HSEsol predicts that a two-dimensional structure of NiC4N2H8O4 (C2/m) (1 monolayer) has a CBM depth below vacuum of 2.39 eV.
PBEsol+DMFT predicts that a V_In^0 center in Cr1 Cu1 In1 S4 (Imma) (28-atom supercell) has a long-time d-shell moment in the paramagnet (maximum over sites) of 2.448 μ_B and a largest unscreened (instantaneous) d-shell local moment of 2.873 μ_B.
HISS predicts that a Gd_Ti center (12-fold site) in Te4 Ti5 (I4/m) (1 of 15 replaced) has a net μ_spin per cell of 12.95 μ_B and a highest spin magnetic moment among all atomic sites of 7.556 μ_B.
DFT-PBEsol gives ordered Hf0.5Ti0.5Si2 (Pmma) a density of states within about 0.4 eV of the Fermi energy of 0.268 states/eV per atom.
DFT-PBEsol gives the Fe3 Mn1 Ni2(001) surface (C2/m) (15.6 Å thick film) (remark: doubtful) a γ_surf of 3.00 J/m².
SevenNet-l3i5 (machine-learned potential) predicts that Co2 Mo1 Si3 Ti3 (Amm2) has a lowest zone-center optical phonon frequency (negative if imaginary) of 108.8 cm⁻¹.
DFT-PBEsol gives N substituting for Te in Nb3Te (Pm-3n) (1 in 8) a substitution energy E_sub of 2.72 eV.
DFT-PBEsol predicts that Ti4C (R-3m) has a V/N of 14.6 Å3/atom.
rev-vdW-DF2 predicts that Sb2 Se1 Sn1 Te4 (P1) has a V/N of 35.2 Å3/atom.
SG4 predicts that ordered Sc2In0.5Al0.25Ga0.25 (Imm2) has a density of states within about 0.4 eV of the Fermi energy of 1.153 states/eV per atom.
DFT-PBEsol predicts that a Fe_Nb center (site 2 of 2) in Ir1 Nb1 (Pmma) (1 of 12 replaced) has a density of states within about 0.4 eV of the Fermi energy of 0.816 states/eV per atom, a spin polarization around the Fermi energy of -3.33 % and a highest spin magnetic moment among all atomic sites of 1.531 μ_B.
optB86b-vdW predicts that Ba5Zn3Cd3 (P-6m2) has a density of states within about 0.4 eV of the Fermi energy of 0.916 states/eV per atom.